DFT results

Sn3S5Se (space group P31m); PET-OMAD-S+D3(BJ) (machine-learned potential); second-order elastic constant C44 16.11 GPa; polycrystalline Poisson's ratio ν (Hill average) 0.260
KNaLiVS4 (space group I-4); SevenNet-l3i5 (machine-learned potential); second-order elastic constant C44 9.50 GPa; polycrystalline Poisson's ratio ν (Hill average) 0.322; longitudinal acoustic velocity (polycrystalline average) 3.940 km s⁻¹; transverse wave speed cT in a polycrystalline solid 2.020 km s⁻¹; Debye characteristic temperature from elastic data 230.5 K
Al4N3P (space group I-42m); MACE-MPA-0 (machine-learned potential); second-order elastic constant C44 115.2 GPa; polycrystalline Poisson's ratio ν (Hill average) 0.286; empirically estimated Vickers hardness 11.65 GPa; longitudinal acoustic velocity (polycrystalline average) 9.338 km s⁻¹; transverse wave speed cT in a polycrystalline solid 5.109 km s⁻¹; Debye characteristic temperature from elastic data 726.9 K
indium gallium aluminum phosphide (InGa2Al3P6) (space group P3m1); GFN1-xTB (tight binding); second-order elastic constant C44 27.68 GPa; polycrystalline Poisson's ratio ν (Hill average) 0.290; empirically estimated Vickers hardness 5.210 GPa; longitudinal acoustic velocity (polycrystalline average) 6.029 km s⁻¹; transverse wave speed cT in a polycrystalline solid 3.277 km s⁻¹; Debye characteristic temperature from elastic data 385.9 K
zirconium titanium hafnium nitride (Zr4TiHfN6) (space group P3m1); SevenNet-0 (machine-learned potential); second-order elastic constant C44 136.3 GPa; polycrystalline Poisson's ratio ν (Hill average) 0.326; longitudinal acoustic velocity (polycrystalline average) 7.132 km s⁻¹; transverse wave speed cT in a polycrystalline solid 3.622 km s⁻¹; Debye characteristic temperature from elastic data 531.7 K
Ba2Zn2AsSbF2 (space group P4mm); LDA; second-order elastic constant C44 23.99 GPa; polycrystalline Poisson's ratio ν (Hill average) 0.311; longitudinal acoustic velocity (polycrystalline average) 3.893 km s⁻¹; transverse wave speed cT in a polycrystalline solid 2.037 km s⁻¹; Debye characteristic temperature from elastic data 245.2 K
half-Heusler HfIrSb (space group F-43m); r²SCAN; second-order elastic constant C44 83.96 GPa; polycrystalline Poisson's ratio ν (Hill average) 0.300; longitudinal acoustic velocity (polycrystalline average) 4.599 km s⁻¹; transverse wave speed cT in a polycrystalline solid 2.459 km s⁻¹; Debye characteristic temperature from elastic data 297.5 K
TiNb5In2 intermetallic (space group I4/mmm); PET-OMAD-S (machine-learned potential); second-order elastic constant C44 62.24 GPa; polycrystalline Poisson's ratio ν (Hill average) 0.343; longitudinal acoustic velocity (polycrystalline average) 4.821 km s⁻¹; transverse wave speed cT in a polycrystalline solid 2.355 km s⁻¹; Debye characteristic temperature from elastic data 299.2 K